Simulation summary

Within DFT (LDA), Nb3Rh in Fm-3m (remark: doubtful: it includes the strain energy of another functional's geometry) is found to have an E_f of -0.21 eV per atom.
Cu2GaLa2 in Immm was studied in r2SCAN+SOC (remark: doubtful: it includes the strain energy of another functional's geometry), where its E_f equals -0.35 eV per atom.
K3Ag3As2 in R-3m was studied in rev-vdW-DF2 (remark: doubtful: it includes the strain energy of another functional's geometry), where its E_f equals -0.35 eV per atom.
Within DFT-PBEsol, Ti3AlIr4Co16 in P-43m is found to have an E_f of -0.19 eV per atom.